Computed values

Compound	System	Method	Remark	log10 of the ratio of the uptake rate on W(110) to that on Si3N4 at 250 °C	log10 of the ratio of the uptake rate on W(110) to that on Si3N4 at 400 °C
bare W(110) vs. amorphous Si3N4, NH2 and NH densities 4.3 and 4.3 nm⁻²	initial uptake of MoF6 with no inhibitor, P_prec = 10 Pa	transition-state theory on optB88-vdW//r²SCAN+rVV10 (no better than guessing on published processes)	r2SCAN+rVV10 missed its lab check on sticking probabilities; first steps on ideal surfaces, not a film's selectivity; one patch of a glass that a learned potential made; the slab has a lower form; this approach missed its lab check on selectivity; uptake on W(110) may be too high	0.5	1.8